HSE06+D3(BJ) gives interstitial H near the interface of amorphous HfO2 on monolayer WS2 (0.4 Å into the monolayer WS2 from interface 2, bonded to 1 O at charge +1, bonded to 1 Hf at charge -1) (remark: one site in one model; a metastable level; this method missed its lab check) a transition level above valence band of monolayer WS2 (0/-1) of 1.25 eV, a transition level below conduction band of monolayer WS2 (0/-1) of 0.82 eV, a transition level above valence band of amorphous HfO2 (0/-1) of 2.59 eV and a transition level below conduction band of amorphous HfO2 (0/-1) of 2.96 eV.